DFT-r2SCAN predicts that a 2D sheet of WMoO<sub>6</sub> (space group Pm) (number of layers: 1) has a reciprocal of the direction-averaged inverse hole effective mass of 1.188 m0.
HSE06@PBE predicts that a 2D sheet of HfS<sub>2</sub> has an electron affinity χ of 4.73 eV.
PW91 gives N substituting for O (site 4 of 5) in Mg2Zn3O5 (space group R3m) (1 in 15) (remark: doubtful: it includes the strain energy of another functional's geometry) a substitution energy E<sub>sub</sub> of 4.66 eV.
PET-OMat-S (machine-learned potential) gives MgAlB<sub>4</sub>(100) surface (space group Immm) (film thickness 6.1 Å) a surface formation energy of 2.38 J/m2.
DFT-PBEsol predicts that Ni2In-type Zr<sub>2</sub>Al has a density of states within about 0.2 eV of the Fermi energy of 0.917 states/eV per atom.
DFT-PBEsol predicts that H<sub>O</sub> (site 3 of 4) in KRbAl<sub>2</sub>Ge<sub>2</sub>O<sub>8</sub> (space group P3) (12.5% H substitution) has a M<sub>tot</sub> per cell of 0.999 μ_B and a highest spin magnetic moment among all atomic sites of 0.274 μ_B.
DFT-PBE gives Hf<sub>i</sub><sup>×</sup> in Hf<sub>2</sub>NP (space group R-3m) (28-atom supercell) a density of states within about 0.4 eV of the Fermi energy of 0.386 states/eV per atom.
BLYP predicts that orthorhombic Mo<sub>2</sub>C(010) surface (film thickness 9.1 Å) (remark: doubtful: it includes the strain energy of another functional's geometry) has a surface formation energy of 2.41 J/m2.